Simulation summary

crystal & case & method & remark & result \\
\hline
CuAu-type InGaAs$_{2}$ & Zn dopant on a Ga site paired with a H interstitial defect (Zn$_{\mathrm{Ga}}$–H$_{\mathrm{i}}$), (001) layers occupied alternately by In and Ga (in practice a mostly random solid solution), charge q = 0 & DFT (r2SCAN) & such values missed their lab check; one k-point can split like atoms by about 0.3 eV & initial-state As 3d BE shift vs. pristine bulk (one atom, 2.5 Å from defect center) 0.32 eV; initial-state chemical shift of the As 3d binding energy with respect to the defect-free host, averaged over 2 atoms located 2.6 Å from the center of the defect -0.17 eV; initial-state As 3d BE shift vs. pristine bulk (one atom, 2.9 Å from defect center) -0.22 eV; initial-state chemical shift of the As 3d binding energy with respect to the defect-free host, averaged over 2 atoms located 4.6 Å from the center of the defect 0.03 eV; initial-state As 3d BE shift vs. pristine bulk (one atom, 4.9 Å from defect center) 0.05 eV \\
bare Cu$_{2}$O (111) substrate & surface Cu atom (bonded to H and O, and to Si of the adsorbate; 0.6 Å below the adsorbate-free surface's top heavy atom) beside reacted SiH4 (split into SiH3 (on Cu and O) and H (on Cu)), surface coverage 0.81 nm⁻² & PBEsol ΔSCF on r2SCAN+rVV10 geometries & its lab check passed, but had no case like this; another termination may be more stable; the surface is metastable, as it has a lower form; includes a rearrangement of the slab; its calibration, in a metal, may not carry over; other products may be lower; less sure for a transition metal in a compound & Cu 2p3/2 core-level binding energy (CLBE, from the surface's pre-adsorption vacuum level, aligned to one measured peak) 938.09 eV \\
perovskite PbTiO3 with 4 Zr for Ti in 8 formula units & one quasi-random cell, stress-free, space group Cc, pseudocubic axes a ≤ b ≤ c & DFT (LDA) & not checked against measurements; includes local shifts around the defects & avg. Ti polar shift ∥ a 0.116 Å; mean Ti polar displacement ⟨u$_{b}$⟩ 0.176 Å; site-averaged Ti polar displacement δ$_{c}$ 0.176 Å \\
Ru(acac)2* + O* → Ru(acac)* + CH$_{3}$C(O)$_{2}$CHC(CH$_{3}$)O* on Ru(10-11) & acac: acetylacetonate & RPBE//rev-vdW-DF2 & the path may rise further; a much lower path may exist; only an estimate, as no saddle converged & activation energy relative to the separately adsorbed reactants 2.21 eV \\